First-principles data

formula	system	method	remark	core-level Hf 4f7/2 binding energy (from the vacuum level of the adsorbate-free surface, calibrated to one measured line) [eV]
hydroxylated monoclinic HfO2(-111), with 2.3 terminal OH and 2.3 bridging OH per nm²	surface Hf atom (bonded to 6 O, and to Cl of the adsorbate; 1.6 Å below the adsorbate-free surface's top heavy atom; one of 2 alike) beside the adsorbed product of the step O-H* + TiCl4 → O-TiCl3* + HCl, coverage 0.76 per nm²	PBEsol ΔSCF on r2SCAN+rVV10 geometries	its lab check passed, but had no case like this; its calibration, in a metal, may not carry over; the product may have lower forms; less sure for a transition metal in a compound	21.18